CuHg2AlSe2S2 [Fmm2]; TM; CuHg2AlS4–CuHg2AlSe4 mixing energy (I-42m endmembers as reference) 5.533 meV atom⁻¹